Simulation summary

With PBEsol, we obtain for the band of the antisymmetric Si-O stretch of O bonded to C and Si (one mode per cell) at the reacting site after the step N-H* + SiPh(OMe)3 → N-SiPh(OMe)2* + MeOH on β-Si3N4(0001) with 6.0 NH2 and 6.0 NH per nm² (1.5 nm² cell) (remark: not checked against measurements; the product may have lower forms; rough, from few k-points) an infrared intensity (per cell, summed over both in-plane directions) of 210 km/mol.
Calculations on a surface Hf atom (bonded to 3 O and 4 F, and to O of the adsorbate; 2.2 Å below the adsorbate-free surface's top heavy atom) beside intact adsorbed dicobalt hexacarbonyl tert-butylacetylene on fluorinated m-HfO₂(-111) at a coverage of 18.3 F atoms nm⁻² (adsorption density 0.76 nm⁻²) with r²SCAN ΔSCF on r²SCAN+rVV10 geometries (remark: its lab check passed, but had no case like this; the surface is metastable, as it has a lower form; a bond of the surface opens; less sure, as electrons probably drifted into a level that the hole pulls down; less sure for a transition metal in a compound) yield a core-level Hf 4f7/2 binding-energy shift (relative to the substrate's own line) of 0.86 eV and a final-state (screening) part of the Hf 4f7/2 shift (relative to the substrate's own line) of 0.04 eV.
With r²SCAN+rVV10, we obtain for the band of the bend of OH bonded to Si (one mode per cell) at the reacting site after the step Hf-O-H* + Hf(NMe2)4 → Hf-O-Hf(NMe2)3* + HNMe2 (earlier: HfCl4 binds at O-H and loses Cl as HCl, then H2O replaces the grafted group's Cl with OH, releasing HCl (three times)) on (101) surface of α-cristobalite SiO₂ with 4.9 Q³ silanols/nm² (computational cell 1.6 nm² in area) (remark: such values missed their lab check in r2SCAN+rVV10; the product may have lower forms) a harmonic wavenumber of 1305 cm-1.
Calculations on NbAl3 (space group I4/mmm) (D022 structure, under a constant hydrostatic tension of 2 GPa, in tension along [100], other stresses relaxed, stress and strain counted from the hydrostatic state) with RPBE (remark: not checked against measurements; in r2SCAN an instability sets in before the peak) yield an ideal tensile strength (first peak of the true stress) of 19.5 GPa and an engineering tensile strain at the peak stress of 15 %.
Calculations on a 3-atom Mo cluster on bare Si(100), with buckled dimers (p(2×2)) (lowest form found, unreacted with the surface) with r²SCAN+rVV10 (remark: this method missed its lab check; may include a change of the surface itself; an atom lies within the surface; the intact adatom is only metastable; rests on an intact structure that is metastable against reacting with the surface) yield a binding energy per atom against isolated adatoms (positive if bound) of 0.42 eV and an energy to detach one atom as an isolated adatom of 0.33 eV.
Calculations on an As atom (bonded to 3 H, and to Ga of the surface) of intact adsorbed AsH3 on In₀.₅Ga₀.₅As(110) (clean surface) (adsorption density 0.69 nm⁻²) with r²SCAN ΔSCF on r²SCAN+rVV10 geometries (remark: its lab check passed, but had no case like this; the alloy is an ordered stand-in) yield a core-level As 3d5/2 binding-energy shift (relative to the substrate's own line) of 2.53 eV, an initial-state part of the As 3d5/2 shift (relative to the substrate's own line) of 1.27 eV and a final-state (screening) part of the As 3d5/2 shift (relative to the substrate's own line) of 1.26 eV.
Calculations on HCOOH adsorbed on Ir(111) precovered with 2.5 Me-amd per nm² (1.61 nm² cell, Me-amd: N,N'-dimethylacetamidinate) with rev-vdW-DF2 yield a net Bader charge on the adsorbate of -0.13 e, a work function change on adsorption of 0.51 eV and a highest harmonic wavenumber of the adsorbate of 3006 cm-1.
Calculations on aqueous acid attack by H₃O⁺ on cluster-modeled TiO₂ (Ti(OH)₃-OTi(OH)₃) with hydrolytic Ti-O bond rupture (hydrolysis reaction, 6 additional explicit waters, etchant concentration 1 mol/L) with r²SCAN-D4/SMD//B3LYP-D4 (remark: this method missed its lab check; the change with temperature is unreliable; the metal has fewer neighbors than in many solids, so may react far more easily than its film; the metal may hold too few waters; ωB97M-V's barriers on metals are below measured ones; forms with a further bridge, which can be much lower, were left out) yield a log10 of the Eyring rate per bond in s⁻¹ (80 °C, 1 mol/L of etchant) of 4.1 and a log10 of the Eyring rate per bond in s⁻¹ (160 °C, 1 mol/L of etchant) of 5.7.
With r²SCAN+rVV10//rev-vdW-DF2, we obtain for the reaction Ni(PF₃)₂* → Ni(PF₃)* + PF₃* on Ni-terminated δ-Ni₂Si(100) (axes b < a < c) (remark: this method puts whole depositions too far uphill) a reaction energy (each species adsorbed separately) of -0.89 eV.
Calculations on zinc diffusion along the Σ5 (310)[001] symmetric tilt grain boundary in fcc rhodium with PBEsol (remark: the same calculation in r2SCAN missed its lab check; may depend on the cell's width) yield an activation energy including any defect formation (along [1-30]) of 1.52 eV, an activation energy in the easiest direction minus the bulk's of -2.29 eV and an activation energy in the easiest direction minus the bulk's, plus the segregation energy of -2.49 eV.
With r²SCAN+rVV10, we obtain for the band of the symmetric Ru-Mo stretch of Mo bonded to three Cl and four Ru (mixed with the motion of the slab's own bonds; Mo-Cl stretch of Cl bonded to Mo and Ru; one mode per cell) at the reacting site after the step MoCl4* → MoCl3* + Cl* (earlier: MoCl5 dissociates at its bond to Cl) on bare Ru(0001) (1.0 nm² cell) (remark: the product may have lower forms) a mean length of the stretching bonds of 2.225 Å, a Cartesian force constant between the bond's two atoms (along the bond) of 12.9 eV/Å² and a share of the named motion in the band of 57 %.
With r2SCAN, we obtain for an added Rh atom in a-Y₂Si₂O₇ (in charge state 0, mean value across supercells) (remark: not checked against measurements; a learned potential made the glass; a lower path may be missing) a barrier to migrate 10 Å from its lowest site of 1.54 eV.
With r2SCAN, we obtain for the (Be_{Ga} + Li_{Ga}) complex in β-gallia (space group C2/m, No. 12) (lowest formation energy configuration for each q) (remark: not checked against measurements) a relaxation volume (charge -1, Fermi level at the valence band top) of 0.0 Å³, a relaxation volume (charge -1, Fermi level at the conduction band bottom) of -7.2 Å³, a slope of the formation energy with tensile biaxial strain in the (001) plane (charge -1, Fermi level at the valence band top) of 2 meV/% and a slope of the formation energy with tensile strain under uniaxial stress along [100] (charge -1, Fermi level at the valence band top) of 11 meV/%.
Calculations on the reaction Hdmap* → dmap* + H* on Al/Cu-terminated θ-CuAl2(101) (Hdmap: 1-dimethylamino-2-propanol, dmap: 1-dimethylamino-2-propoxide) with r²SCAN+rVV10//rev-vdW-DF2 (remark: the same calculation in rev-vdW-DF2 missed its lab check) yield an activation barrier from the adsorbed reactant of 0.41 eV and an energy of the transition state relative to the gas-phase reactant of -1.22 eV.
Calculations on one Ir adatom on the Ag(111) surface biaxially compressed by 1.5% with r²SCAN+rVV10 (remark: not checked against measurements; functionals disagree on its spin) yield a hopping diffusion barrier in the easiest direction of 0.029 eV.
With r2SCAN, we obtain for B-substituted InAs (F-43m, 1.56% B occupancy on the In site, 2.8×10²⁰ cm⁻³) (ordered neutral dopants, r2SCAN+rVV10 lattice parameters of the pristine host, spin-orbit coupling neglected) (remark: not checked against measurements) a band velocity relative to the undoped band's (corrected for the array's band folding, conduction band, at the level that one electron per dopant would reach) of 0.98, a spectral weight kept by the unfolded band (conduction band, at the level that one electron per dopant would reach) of 90 %, a share of the band on B (conduction band, at the level that one electron per dopant would reach) of 2.4 % and a share of the band on the replaced atom before doping (conduction band, at the level that one electron per dopant would reach) of 1.0 %.
With ωB97M-V/C-PCM//B3LYP-D4, we obtain for water-induced Ga–N bond scission in aqueous GaCl₂(H₂O)-NHGa(OH)₂(H₂O) (a molecular model of GaN) (+3 explicit H2O, pure H2O, hydrolysis) (remark: this method missed its lab check; the change with temperature is unreliable; the metal has fewer neighbors than in many solids, so may react far more easily than its film; the metal may hold too few waters; ωB97M-V's barriers on metals are below measured ones; forms with a further bridge, which can be much lower, were left out) a log10 of the Eyring rate per bond in s⁻¹ (80 °C, in pure water) of 6.6 and a log10 of the Eyring rate per bond in s⁻¹ (160 °C, in pure water) of 6.1.
Calculations on iron impurity atoms dissolved in Os (osmium) (space group P6₃/mmc, No. 194) with optB86b-vdW on r²SCAN geometries (remark: the same calculation in r2SCAN missed its lab check on differences between solutes) yield an equilibrium activation energy of diffusion by vacancies, from its most stable site of 6.04 eV.
With PBEsol, we obtain for the band of the antisymmetric deformation of CH3 bonded to Al (2 modes per cell) at the reacting site after the step AlHMe2 → AlMe2* + H* on bare Mo(110) (1.1 nm² cell) (remark: such values missed their lab check in r2SCAN+rVV10; the product may have lower forms) a harmonic wavenumber (intensity-weighted mean) of 1362 cm-1.
Calculations on an ordered monolayer of the thiol C2H6S (R-SH → RS* + ½ H2, R = ethyl) on pristine Al(111) (molecular coverage 4.15 nm⁻², 2 per periodic cell) with BEEF-vdW on rev-vdW-DF2 geometries (remark: not checked against measurements; a thicker slab binds a little more weakly) yield a reaction energy per molecule (from the uncoated surface and the gas, negative if favourable) of -1.07 eV.
Calculations on the reaction NH3 → NH2* + H* (dissociative adsorption) on InP(110) surface, no adsorbates or surface termination groups (slab model with a 1.47 nm² lateral cell) with ωB97M-V//r²SCAN+rVV10 (remark: r2SCAN+rVV10 missed its lab check on barriers) yield an activation barrier (from the adsorbed state) of 2.12 eV, a transition-state energy (relative to the separated reactants) of 0.86 eV and a reverse barrier of 0.27 eV.
With PBEsol on HSE06 geometries, we obtain for the (Al_{Si} + Hᵢ) complex in zircon-type ZrSiO₄ (charge -1, spin 1/2, about C1 symmetry, nucleus: Al with 4 O at 1.71 to 1.78 Å, part of the defect, 3.86 Å from the atom with the most spin) (remark: this charge is never the stable one; the isotropic part lacks core polarization) an isotropic ²⁷Al hyperfine coupling a of 2.19 MHz and an axial ²⁷Al hyperfine coupling b (A∥ = a + 2b) of 0.29 MHz.
With LDA, we obtain for Co at the grain boundary of a Σ7 (321)[-111] symmetric tilt bicrystal of fcc Cu (substitutional at Cu site, 1.05 solute atoms/nm²) (remark: the solute's site lies off the boundary plane) a magnetic moment of the Co solute of 1.13 μB.
Calculations on an In atom (with a share of the trapped electrons; neighbours O at 2.16, 2.17, 2.25, 2.26 and 2.61 Å; nearest metal Zn at 2.62 Å; 2.06 Å from the defect) at an O vacancy (charge 0; the missing O was bonded to 2 In and 1 Zn; nearest metals Zn at 1.3 Å, In at 2.1 Å, In at 2.2 Å, Ga at 2.9 Å and Ga at 3.0 Å) in amorphous In-Ga-Zn oxide (In:Ga:Zn = 2:1:3) with r²SCAN ΔSCF (remark: not checked against measurements; a learned potential made the glass) yield a core-level In 3d binding-energy shift (relative to its element's mean in the defect-free film) of -0.57 eV.